Simulation summary

HSE06-D3(BJ)//r2SCAN+rVV10 gives the etch step (*Si)2(*SiF)Si• + CCl4(g) → (*Si)2(*SiF)SiCl + CCl3(g) (the dangling bond taking Cl from CCl4) on Si(100)-(2×1), with one F on each dimer atom (1.18 nm² cell) (remark: not checked against measurements) an E_ads before reaction (negative = bound) of -0.48 eV, an energy of the separated products relative to the separated reactants of -1.31 eV, a ΔE_rxn (separated reactants → adsorbed products, before desorption) of -1.56 eV and an E_des of the gaseous product of 0.24 eV.

rev-vdW-DF2//r2SCAN+rVV10 gives the etch step (*O)SiF3 + H2S(g) → *OH + SiF3(SH)(g) (H2S breaking the last Si-O back bond; once the site has reacted with 1 HF) on α-quartz SiO2(0001) with a geminal silanol density of 9.7 nm⁻² (periodic slab with a lateral area of 1.44 nm²) (remark: not checked against measurements) an adsorption energy E_ads before reaction (negative = exothermic) of -0.41 eV, an E_rxn (non-interacting products minus non-interacting reactants) of 0.50 eV, a ΔE (separated reactants → adsorbed products) of 0.16 eV and a desorption energy of the gas-phase product of 0.34 eV.